DFT results

formula, space group, system, theory, remark, net spin moment of the cell [μB], largest spin moment on one atom [μB]
Na4AsBr, I4/mmm, "Te substituting for Br, 1 in 4", DFT (LDA), doubtful, 0.406, 0.141
In3GaSe4, Cm, "Pb substituting for Ga, under +1% of biaxial strain in the (10-10) plane, 1 in 4", r2SCAN+rVV10, "doubtful: the moment doesn't fit the electron count, so bands are partly filled on this k-mesh", 0.627, 0.063
MgO4Zn3, "P3m1, No. 156", "Cu atom occupying a Mg lattice site, 1 in 4", LAK, -, 1, 0.716
Al3As6Ga4P, "R3m, No. 160", "Ge atom occupying a Ga lattice site (site 1 of 4), 8.33% Ge", DFT (PBE), doubtful, 0.250, 0.049
half-Heusler GePtTi, "F-43m, No. 216", "Co atom occupying a Pt lattice site, 1 in 8", DFT (PBE), doubtful, 0.379, 0.039
Al4As3P, "Pmm2, No. 25", "neutral P vacancy, 32-atom cell", DFT (LDA), "doubtful: the moment doesn't fit the electron count, so bands are partly filled on this k-mesh", 0.659, 0.148
AlIn5P6, "P-4m2, No. 115", "neutral antisite In on the P sublattice (site 3 of 3), 24-atom cell", revPBE+D3(BJ), doubtful, 0.222, 0.019
CdS2Zn, "P3m1, No. 156", "Ag atom occupying a Cd lattice site, 1 in 9", r2SCAN+D3(BJ), "doubtful: the moment doesn't fit the electron count, so bands are partly filled on this k-mesh", 0.701, 0.124
O3SiZn, "C2/m, No. 12", "neutral O self-interstitial, 30-atom cell", DFT (LDA), -, 2, 0.995
GeO4Ti, "Pnc2, No. 30", "Bi atom occupying a Ti lattice site, 1 in 4", hybrid DFT (HSE06), doubtful, 0.249, 0.052
AsIn3P2, "P3m1, No. 156", "neutral P vacancy (site 1 of 2), 24-atom cell", hybrid DFT (HSE06), doubtful, 0.500, 0.051
Pb4SeTe5Zn2, "Pm, No. 6", "P atom occupying a Te lattice site (site 4 of 5), 10% P", DFT (LDA), doubtful, 0.000, 0.000
BaCuF4, "Cmc21, No. 36", "neutral Ba vacancy, 24-atom cell", DFT (PBEsol), doubtful, 0.000, 0.900
Fe3P, "I-4, No. 82", "S atom occupying a P lattice site, 25% S", hybrid DFT (HSE06), -, 33.08, 3.081
CsRbZrCl6, F-43m, "neutral Rb vacancy, 36-atom cell", DFT (PBEsol), -, 0.956, 0.044
O6SiSnZn2, "R3, No. 146", "neutral Sn vacancy, 40-atom cell", DFT (PBE), "doubtful: the moment doesn't fit the electron count, so bands are partly filled on this k-mesh", 0.895, 0.086
Al5GaN4P2, "P31m, No. 157", "Pb atom occupying an Al lattice site (3-fold site), 20% Pb", DFT (PBE), doubtful, 0.132, 0.015
Ge3N8Si3, "R3, No. 146", "neutral N vacancy (next to 3 Si), 28-atom cell", PBE+D3(BJ), -, 1, 0.256
C2SiSn, "P63mc, No. 186", "Bi atom occupying a Sn lattice site, 12.5% Bi", WC, "doubtful: the moment doesn't fit the electron count, so bands are partly filled on this k-mesh", 0.562, 0.138
BO4Sb, "I-4, No. 82", "neutral B vacancy, 24-atom cell", DFT (r2SCAN), doubtful: two programs disagree under PBEsol, 3, 0.557
In3Ga3PAs5, Pmm2, "neutral As vacancy (site 1 of 3), 24-atom cell", rSCAN, "doubtful: the moment doesn't fit the electron count, so bands are partly filled on this k-mesh", 0.889, 0.094
zinc-blende NSc, "F-43m, No. 216", "neutral N vacancy, 32-atom cell", DFT (r2SCAN), -, 0.999, 0.042
Hg2SSe, P-4m2, "neutral Hg-on-S antisite, 32-atom cell", DFT (PBEsol), doubtful, 0.202, 0.009
high-temperature tetragonal NbO5P, -, "neutral Nb vacancy, 28-atom cell", WC, -, 5, 1.004